First-principles data

Formula & System & Method & Remark & Result \\
\hline
gas-phase reaction CoCp(C2H4)2 + NH3 → Co(NH2)(C2H4)2 + CpH & - & r2SCAN-D4//ωB97M-V & not checked against measurements; the products need a change of spin; the barrier from the reactants' complex may be much higher & one-step activation enthalpy at 298 K relative to the separated reactants 201.4 kJ mol⁻¹ \\
the gas-phase reaction Ti(MeCp)(OiPr)3 → Ti(MeCp)H(OiPr)2 + Me2CO & - & PBE0-D3(BJ) & not checked against measurements & Δ‡H at 298 K (one step) 206.2 kJ mol⁻¹; entropy of activation at 298 K and 1 bar (one step) -12 J/(mol K) \\
gas-phase reaction AlH(CH3)Cl → AlCl + CH4 & - & RPBE//PBE0-D3(BJ) & the same calculation in ωB97M-V missed its lab check on main-group barriers & one-step enthalpy of activation, 298 K 296.2 kJ mol⁻¹ \\
gas-phase silyl group transfer between AlCl3 and Si2H6 producing Al(SiH3)Cl2 and SiH3Cl & - & r2SCAN-D4//ωB97X-D3(BJ) & not checked against measurements; part of the path wasn't followed, so the barrier may be higher & Δ‡H at 298 K (singlet PES, referenced to separated reactants) 111.8 kJ mol⁻¹ \\
formation of WOCl2 and CO2 from WO2Cl2 and CO by gas-phase O-atom transfer & - & PBE0-D3(BJ)//ωB97X-D3(BJ) & the same calculation in ωB97M-V missed its lab check on activation energies; the saddle lies below the separated products; strong spin-orbit coupling is left out & Δ‡H at 298 K (singlet PES, referenced to separated reactants) 80.2 kJ mol⁻¹ \\
gas-phase reaction Hacac → CH3CCC(CH3)O + H2O & Hacac: acetylacetone (enol) & rev-vdW-DF2//PBE0-D3(BJ) & the same calculation in ωB97M-V missed its lab check on main-group barriers & one-step enthalpy of activation, 298 K 354.1 kJ mol⁻¹ \\
gas-phase reaction Hf(CH3O)(MeCp)2(CH3) + SiH3NHSiH3 → Hf(N(SiH3)2)(CH3O)(MeCp)2 + CH4 & second reactant: a molecular model of an imide bridge; surface modeled: silicon nitride & r2SCAN-D4//ωB97X-D3(BJ) & not checked against measurements & Δ‡H at 298 K (singlet PES, referenced to separated reactants) 78.1 kJ mol⁻¹ \\
the gas-phase ligand exchange WCl5 + SiH2Cl2 → WHCl4 + SiHCl3 & - & PW6B95-D3(BJ)//ωB97X-D3(BJ) & not checked against measurements; strong spin-orbit coupling is left out & enthalpy of activation at 298 K (doublet pathway, from separated reactants) 46.2 kJ mol⁻¹ \\